Zr2Si (No. 140); phonons alone in r2SCAN, at 300 K; electron λ_mfp (300 K, r2SCAN) 9.9 nm
FeAl6 (No. 63); phonons alone in r2SCAN, at 300 K; electron λ_mfp (300 K, r2SCAN) 7.0 nm